Relaxed structures from a DFT study of the gas-phase ligand exchange Al(CH3)2Cl + BCl3 → Al(CH3)Cl2 + BCl2CH3

They can include metastable forms and fragments. Learned potentials proposed many of the starting structures.

The products' complex (1 Al, 1 B, 2 C, 4 Cl and 6 H atoms, singlet), relaxed in ωB97X-D3(BJ):
14
pbc="F F F"
Al -0.974 -0.055 0.869
C -1.62 1.221 2.156
H -2.678 1.468 1.968
H -1.039 2.156 2.122
H -1.555 0.816 3.179
C 1.336 -1.205 -1.884
H 1.209 -0.997 -2.959
H 0.578 -1.942 -1.58
H 2.333 -1.652 -1.745
Cl -1.811 -1.964 0.62
Cl 1.279 -0.285 0.892
B 1.231 0.129 -1.067
Cl -0.642 0.834 -1.186
Cl 2.354 1.475 -1.384
